Computed values

* La$_4$SeO$_3$ (space group Pm$\bar{3}$m, cubic): HSEsol (remark: doubtful: it includes the strain energy of another functional's geometry) energy of mixing from LaSe and LaO in the Fm-3m structure 374.9 meV/atom